DFT results

## Ca2Mn3O8 (R-3m, No. 166), temperature: 300
Boltzmann equation in r2SCAN results
mean width of the phonons, as a share of their frequency, at 300 K by the Boltzmann equation in r2SCAN: 0.70 %
share of the lattice thermal conductivity that is tunnelling between modes at 300 K by the Boltzmann equation in r2SCAN: 1.85 %

## Cs2RbBi (P63/mmc, No. 194), temperature: 300
Boltzmann equation in r2SCAN+rVV10 results
mean width of the phonons, as a share of their frequency, at 300 K by the Boltzmann equation in r2SCAN: 9.19 %

## BaMgHgSb2 (Pnma)
Boltzmann equation in r2SCAN+rVV10 results
mean width of the phonons, as a share of their frequency, at 300 K by the Boltzmann equation in r2SCAN: 9.39 %

## Cs2Se6O12(SeO4) (P3), temperature: 300
Boltzmann equation in r2SCAN results
mean width of the phonons, as a share of their frequency, at 300 K by the Boltzmann equation in r2SCAN: 16.87 %

## LiBe2AlGe4S8Cl8 (Cc, No. 9), temperature: 300
Boltzmann equation in r2SCAN results
mean width of the phonons, as a share of their frequency, at 300 K by the Boltzmann equation in r2SCAN: 2.40 %
share of the lattice thermal conductivity that is tunnelling between modes at 300 K by the Boltzmann equation in r2SCAN: 28.00 %

## YScTe2Se2 (P21/c, No. 14), temperature: 300
Boltzmann equation in r2SCAN results
mean width of the phonons, as a share of their frequency, at 300 K by the Boltzmann equation in r2SCAN: 6.50 %
share of the lattice thermal conductivity that is tunnelling between modes at 300 K by the Boltzmann equation in r2SCAN: 32.32 %

## KNa8V3O3S9 (Cc, No. 9), temperature: 300
Boltzmann equation in r2SCAN results
mean width of the phonons, as a share of their frequency, at 300 K by the Boltzmann equation in r2SCAN: 7.30 %
share of the lattice thermal conductivity that is tunnelling between modes at 300 K by the Boltzmann equation in r2SCAN: 38.73 %

## 3R-CuAlO2, temperature: 300
Boltzmann equation in r2SCAN results
mean width of the phonons, as a share of their frequency, at 300 K by the Boltzmann equation in r2SCAN: 1.74 %
share of the lattice thermal conductivity that is tunnelling between modes at 300 K by the Boltzmann equation in r2SCAN: 0.24 %

## NiPdO3 (R-3, No. 148), temperature: 300
Boltzmann equation in r2SCAN results
mean width of the phonons, as a share of their frequency, at 300 K by the Boltzmann equation in r2SCAN: 0.75 %
share of the lattice thermal conductivity that is tunnelling between modes at 300 K by the Boltzmann equation in r2SCAN: 0.75 %

## CsTa3O8 (R-3m, No. 166), temperature: 300
Boltzmann equation in r2SCAN results
mean width of the phonons, as a share of their frequency, at 300 K by the Boltzmann equation in r2SCAN: 21.71 %

## AgZnAuSiTe4 (I-4, No. 82), temperature: 300
Boltzmann equation in r2SCAN results
mean width of the phonons, as a share of their frequency, at 300 K by the Boltzmann equation in r2SCAN: 8.83 %

## Zn3As2Se6 (I-43m, No. 217), temperature: 300
Boltzmann equation in r2SCAN results
mean width of the phonons, as a share of their frequency, at 300 K by the Boltzmann equation in r2SCAN: 0.80 %

## LaPtSb (F-43m), temperature: 300
Boltzmann equation in r2SCAN results
mean width of the phonons, as a share of their frequency, at 300 K by the Boltzmann equation in r2SCAN: 11.61 %

## K2MnV2O7 (P42/mnm)
Boltzmann equation in r2SCAN+rVV10 results
mean width of the phonons, as a share of their frequency, at 300 K by the Boltzmann equation in r2SCAN: 10.85 %

## MnCN2 (R-3m, No. 166), temperature: 300
Boltzmann equation in r2SCAN results
mean width of the phonons, as a share of their frequency, at 300 K by the Boltzmann equation in r2SCAN: 2.38 %
share of the lattice thermal conductivity that is tunnelling between modes at 300 K by the Boltzmann equation in r2SCAN: 3.50 %

## 2H-CuScO2 (P63/mmc), temperature: 300
Boltzmann equation in r2SCAN results
mean width of the phonons, as a share of their frequency, at 300 K by the Boltzmann equation in r2SCAN: 1.41 %
share of the lattice thermal conductivity that is tunnelling between modes at 300 K by the Boltzmann equation in r2SCAN: 0.90 %

## Zn13Sb10 (C2), temperature: 300
Boltzmann equation in r2SCAN results
mean width of the phonons, as a share of their frequency, at 300 K by the Boltzmann equation in r2SCAN: 8.65 %

## RbAu3SnSi2Te6 (P3, No. 143), temperature: 300
Boltzmann equation in r2SCAN+rVV10 results
mean width of the phonons, as a share of their frequency, at 300 K by the Boltzmann equation in r2SCAN: 10.47 %

## ZnBe15O16 (P-4m2), temperature: 300
Boltzmann equation in r2SCAN results
mean width of the phonons, as a share of their frequency, at 300 K by the Boltzmann equation in r2SCAN: 0.25 %
share of the lattice thermal conductivity that is tunnelling between modes at 300 K by the Boltzmann equation in r2SCAN: 1.11 %

## TiTaRu4GaGe (P4/mmm, No. 123), temperature: 300
Boltzmann equation in r2SCAN results
mean width of the phonons, as a share of their frequency, at 300 K by the Boltzmann equation in r2SCAN: 0.29 %
share of the lattice thermal conductivity that is tunnelling between modes at 300 K by the Boltzmann equation in r2SCAN: 0.96 %

## In16O17 (Cm, No. 8), temperature: 300
Boltzmann equation in r2SCAN results
mean width of the phonons, as a share of their frequency, at 300 K by the Boltzmann equation in r2SCAN: 7.93 %
share of the lattice thermal conductivity that is tunnelling between modes at 300 K by the Boltzmann equation in r2SCAN: 30.64 %

## Cu3V4WO16 (P-1, No. 2), temperature: 300
Boltzmann equation in r2SCAN results
mean width of the phonons, as a share of their frequency, at 300 K by the Boltzmann equation in r2SCAN: 2.66 %
share of the lattice thermal conductivity that is tunnelling between modes at 300 K by the Boltzmann equation in r2SCAN: 30.33 %

## AgTe7 (C2, No. 5), temperature: 300
Boltzmann equation in r2SCAN+rVV10 results
mean width of the phonons, as a share of their frequency, at 300 K by the Boltzmann equation in r2SCAN: 8.48 %

## Ag2CuSbS4 (I-42m, No. 121), temperature: 300
Boltzmann equation in r2SCAN results
mean width of the phonons, as a share of their frequency, at 300 K by the Boltzmann equation in r2SCAN: 5.20 %
share of the lattice thermal conductivity that is tunnelling between modes at 300 K by the Boltzmann equation in r2SCAN: 14.00 %